First-principles data

TiMnOsAl in F-43m by r2SCAN+rVV10 => magnetic moment per atom 0.00 μ_B/atom
palladium sulfide Pd3S8 in #148 by r2SCAN => magnetic moment per atom 0.00 μ_B/atom
InGe2As in #122 by r2SCAN => magnetic moment per atom 0.00 μ_B/atom
Ho2CrO2S4 in #164 by r2SCAN+rVV10 (remark: 4f moments left out; the magnetic order is undecided) => magnetic moment per atom 0.33 μ_B/atom
MnNbP2O6 in P-6c2 by r2SCAN+U+rVV10 (remark: the magnetic order is undecided) => magnetic moment per atom 0.00 μ_B/atom
Fe2Se3 (diiron triselenide) in #167 by r2SCAN (remark: the magnetic order is undecided) => magnetic moment per atom 0.00 μ_B/atom
RhTi4N3 in I4mm by r2SCAN => magnetic moment per atom 0.00 μ_B/atom
BiRuF7 in I4/m by r2SCAN+rVV10 (remark: the magnetic order is undecided) => magnetic moment per atom 0.22 μ_B/atom